First-principles data

crystal  system  functional  spread in the absorption edge across light polarizations [eV]  optical absorption coefficient α at 589 nm [per μm]  theoretical maximum solar cell efficiency for a film 500 nm thick [%]  IPA optical dielectric constant  reciprocal dispersive power
olivine-type CaMnGeO4  gap: HSE06, wavelength: 589, thickness: 500  r2SCAN+U with independent particles and HSE06's gap  0.35  0.00  0.2  3.16  39.4
byströmite (magnesium antimonate)  gap: HSE06, wavelength: 589, thickness: 500  r2SCAN with independent particles and HSE06's gap  0.88  0.00  0.1  3.54  38.7